First-principles data

With PBEsol, we obtain for orthorhombic GeSi₅ (#21) a CBM effective mass of 0.32 mₑ.